Calculated properties

We ran DFT-PBEsol on WTi₃CN₃ [No. 156] (+1.5% [112̄0] uniaxial strain, lateral dimensions fixed) and found that its density of states within about 0.2 eV of the Fermi energy is 0.687 states/eV per atom.